Formula; Symmetry; Case; Functional; Remark; Result
lead terbium ruthenium iodide Pb₈Tb₁₈RuI₁₈; P3̄m1, #164; -; r2SCAN+rVV10; "4f moments left out; the magnetic order is undecided"; "site magnetic moment (max.) 0.09 μ_B; saturation magnetization 0.01 T; spin polarization ratio at the Fermi energy (absolute value) 11 %"
Ge₂SiO₆; P2₁/c, #14; -; r2SCAN meta-GGA; -; "ρ 5.66 g/cm3; atomisation energy per atom 5.43 eV atom⁻¹"
TlTi2TaS6; P-31m; -; r2SCAN meta-GGA; -; "shear elastic modulus 22 GPa; modulus of elasticity in tension 54 GPa"
KNa₂Cu₂AgP₂; P2/c, #13; -; r2SCAN meta-GGA; -; volume per atom 20.6 Å3/atom
AgInGeSe2S2; C2; -; r2SCAN meta-GGA; -; formation energy from the elements -0.47 eV atom⁻¹
zirconium copper antimonide Zr₂CuSb₃; P4̄m2, #115; -; r2SCAN meta-GGA; -; net magnetic moment μ 0.00 μB/atom
half-Heusler titanium cobalt antimonide; -; -; DFT (PBEsol); -; ρ 7.71 g/cm3
Be4CrN4; P63mc; -; r2SCAN meta-GGA; -; volume per atom 7.2 Å3/atom
tantalum platinum boride Ta₇PtB₈; Pmmn, #59; -; r2SCAN meta-GGA; -; net magnetic moment μ 0.00 μB/atom
Hf₆C₅As₂; R3̄m, #166; (0001) face; r2SCAN+rVV10; -; work function Φ 5.71 eV
CdIn₂Se₂S₂; F4̄3m, #216; (1 1 0) face; r2SCAN meta-GGA; may be polar; surface formation energy 0.48 J m⁻²
rock-salt lead telluride; -; elements: metals; r2SCAN meta-GGA; -; formation energy of the most stable exchange antisite pair 2.63 eV
yttrium tantalum nitride YTaN₂; P6₃/mmc, #194; -; r2SCAN meta-GGA; -; "ρ 10.26 g/cm3; atomisation energy per atom 7.05 eV atom⁻¹; D(EF) 0.023 per eV per atom"
Ca₄Ni₃V(P₂O₇)₄; P1, #1; -; r2SCAN+U; -; compression modulus 81 GPa
RbScAl₄CSe₆; F4̄3m, #216; -; r2SCAN+rVV10; -; calculated direct band gap 2.13 eV
Ga₂(CN₂)₃; R3̄c, #167; -; r2SCAN meta-GGA; -; "ρ 3.44 g/cm3; energy relative to competing phases 172 meV per atom; atomisation energy per atom 5.28 eV atom⁻¹"